Calculations on FeBe$_3$ in P4/mmm (+1.6% uniaxial strain along [110], other dimensions held) with DFT (PBEsol) (remark: not the ground state) yield a mean distance to the nearest neighbour of 2.251 Å, a shortest distance from Fe to its first shell of neighbours of 2.251 Å and a longest distance from Fe to its first shell of neighbours of 2.287 Å.

Calculations on Hf$_2$Sn in Cmmm (+2% biaxial strain in the (100) plane, other dimensions held) with r2SCAN meta-GGA yield a mean distance to the nearest neighbour of 3.054 Å, a shortest distance from Hf to its first shell of neighbours of 3.048 Å and a longest distance from Hf to its first shell of neighbours of 3.344 Å.

With r2SCAN meta-GGA, we obtain for Ti$_3$TaAl$_2$C$_2$ in P3m1 (on the lattice of Ti3TaIn2C2) a mean distance to the nearest neighbour of 2.359 Å and a mean distance from the Al site to its 12 nearest neighbours of 3.057 Å.

Calculations on chalcopyrite ZnSiN$_2$ (+2.4% biaxial strain in the (001) plane, other dimensions held) with r2SCAN meta-GGA yield a mean distance to the nearest neighbour of 1.847 Å, a shortest distance from Si to its first shell of neighbours of 1.766 Å and a longest distance from Si to its first shell of neighbours of 1.766 Å.

Calculations on GeSiC in P3m1 (-3% uniaxial strain along [0001], other dimensions held) with r2SCAN meta-GGA yield a mean distance to the nearest neighbour of 1.942 Å, a shortest distance from Ge to its first shell of neighbours of 1.944 Å and a longest distance from Ge to its first shell of neighbours of 2.030 Å.

With DFT (PBEsol), we obtain for HgGa$_4$Sb$_4$S in R3m (on the lattice of HgIn4Sb4S) a mean distance to the nearest neighbour of 2.700 Å and a mean distance from the Ga site to its 4 nearest neighbours of 2.760 Å.

Calculations on Ag$_2$Ru$_5$ in I4/mmm (on the lattice of Ag2Cu5) with DFT (PBEsol) yield a mean distance to the nearest neighbour of 2.547 Å and a mean distance from the Ru site to its first shell of neighbours of 2.670 Å.

With r2SCAN meta-GGA, we obtain for Zn$_2$LaInSi in I4mm (on the lattice of Mg2LaInSi) a mean distance to the nearest neighbour of 2.843 Å and a mean distance from the Zn site to its 8 nearest neighbours of 2.945 Å.